With r2SCAN+rVV10, we obtain for BiHNa2Sr [P4/mmm] a mean electron effective mass of 0.42 m_e.
Calculations on CmSCl [P21/c] with r2SCAN+rVV10 yield a mean electron effective mass of 6.80 m_e.
Calculations on Cd$_{3}$BeTe$_{4}$ [I-42m] with r2SCAN+rVV10 yield a mean electron effective mass of 0.14 m_e.
Calculations on BaAgTeF [P4/nmm] with r2SCAN+rVV10 yield a mean electron effective mass of 0.33 m_e.
Calculations on (UO2)2(C2O4)(OH)2·2H2O [P-1] with r2SCAN+rVV10 yield a mean electron effective mass of 42.00 m_e.
Calculations on Th$_{2}$H$_{2}$Se$_{3}$ [Immm] with r2SCAN yield a mean electron effective mass of 1.00 m_e.
With r2SCAN+rVV10, we obtain for GeVTe6 [C2/m] a mean electron effective mass of 0.48 m_e.
With r2SCAN+rVV10, we obtain for C$_{26}$H$_{6}$F$_{10}$N$_{2}$ [P-1] a mean electron effective mass of 7.30 m_e.